First-principles data

Task: estimate the LAK result for R-niobium pentoxide (110) (thickness t = 11.0 Å) (remark: doubtful: it includes the strain energy of another functional's geometry).
Answer: surface energy σ 0.7 J/m²

Task: estimate the r2SCAN result for the (10-10) surface of wurtzite InN (P63mc) (12.3 Å film).
Answer: surface energy σ 1.4 J/m²

Task: estimate the PBE result for bcc iron (001) (Im-3m) (thickness t = 7.1 Å).
Answer: magnetic moment per atom 2.7 μB/atom

Task: estimate the PBE+U result for Se substituting for Cl in a sheet of CrOCl (25% Se).
Answer: total magnetization of the cell 11 Bohr magnetons and maximum atom-resolved spin moment 2.990 Bohr magnetons

Task: estimate the PBEsol result for Si incorporated on the Ga sublattice (Si_{Ga}) (site 3 of 3) in ordered Ga₀.₆Al₀.₄As₀.₈Sb₀.₂ (Cm) (1/9 substitution).
Answer: a-axis length 7.139 Å, unit-cell edge length b 4.105 Å, lattice parameter c 16.71 Å, average of the 4 shortest interatomic distances from the doping site 2.432 Å and volume change per atom 0.044 %

Q: What does PBEsol give for a neutral Si vacancy (next to 2 Ge and 2 Si) in GeSi3 (C2/m) (32-atom cell, Ge-rich)?
A: The formation enthalpy is 3.1 eV.

Q: What does PET-MAD-S 1.6 (machine-learned potential) give for CsLaCdN2 (Cmc21)?
A: The bulk elastic modulus is 58 GPa.

Task: estimate the PET-OMat-S (machine-learned potential) result for Pb₇S₆Se (R-3m).
Answer: polycrystalline shear modulus in the Voigt-Reuss-Hill approximation 25.83 GPa, Hill-averaged Young's modulus 65.73 GPa, stiffness matrix element C11 80.69 GPa, stiffness matrix element C12 25.44 GPa, stiffness matrix element C13 38.10 GPa and stiffness matrix element C33 68.98 GPa